At the DFT (PBEsol) level, TiZrN2 in C2/m (+0.8% uniaxial strain along [010]) shows a V/N of 10.6 Å^3/atom.
According to r2SCAN meta-GGA, Hf7TiC2N2 in Pmm2 has an E_f of -1.09 eV/atom.
At the PET-OMat-S (machine-learned potential) level, Mg3Cr in I4/mmm shows a V/N of 20.4 Å^3/atom.
According to DFT (PBEsol), Sc4ZnAs4S in R3m (-1.5% uniaxial strain along [11-20], other dimensions held) (remark: doubtful) has a CBM effective mass of 2.95 m₀.
According to r2SCAN meta-GGA, AlGa6As6Sb in R3m (-1.5% biaxial strain in the (11-20) plane) (remark: doubtful: the gap is so narrow that the bands may be crossed or inverted) has a calculated direct band gap of 0.136 eV.
According to TM, Ga6InP7 in I-4m2 has a calculated electronic band gap of 1.46 eV.
According to HSE06 hybrid DFT, Fe4EuCaSi4 in Cmmm (-3% biaxial strain in the (010) plane) (remark: doubtful) has a V/N of 16.5 Å^3/atom.
At the QSGW level, AlInPAs in Pmm2 shows a calculated direct band gap of 2.129 eV.